Calculated properties

formula  space group  system  functional  remark  highest zone-center phonon [cm⁻¹]
Ga₂Al₂BAs₅  R3m  +1.5% biaxial (101̄0) strain at constant perpendicular cell length  PET-OMat-S+D3(BJ) (machine-learned potential)  without LO-TO splitting  617
LaCo2B2  I4/mmm  -  BEEF-vdW  without LO-TO splitting  582
SrAg₃Si₂  P6/mmm  -  vdW-DF2  without LO-TO splitting  187
SnHfSi₂O₈  P2/m  -  PET-OMAD-S+D3(BJ) (machine-learned potential)  without LO-TO splitting  912
Ba₂Zn₄AlGaPb₂  Amm2  -  PET-MAD-S 1.6 (machine-learned potential)  without LO-TO splitting  241
Na4ZnAs2  R-3m  -2.4% biaxial strain in the (0001) plane  WC  without LO-TO splitting  342
Pb₅SSe₃Te  I4mm  -0.75% axial strain in the [001] direction  r2SCAN  without LO-TO splitting  201
Cd5SeTe4  R3m  -1% biaxial strain in the (0001) plane  PET-OMat-S (machine-learned potential)  without LO-TO splitting  174
Ga₅Al₂P₃Sb₄  R3m  -  PET-OMAD-S+D3(BJ) (machine-learned potential)  without LO-TO splitting  434
Ca₂Zn₃S₅  R3m  -  PET-MAD-S 1.6 (machine-learned potential)  without LO-TO splitting  375
Hf2TiMnAl3  P6mm  +2% uniaxial strain along [11-20]  r2SCAN  doubtful; without LO-TO splitting  462
CuBi₂F₈  C2/m  -  HSE06  without LO-TO splitting  546
lead metatantalate  C2/m  -  vdW-DF2  without LO-TO splitting  786
FePdP  P4/nmm  -  PBEsol  without LO-TO splitting  438
Cd₃Zn₃S₂Se₄  P3m1  +0.8% axial strain in the [11̄00] direction  r2SCAN  without LO-TO splitting  320
ZrScRh₁₀  C2/m  -2.25% axial strain along [100] at fixed cross-section  PBEsol  without LO-TO splitting  267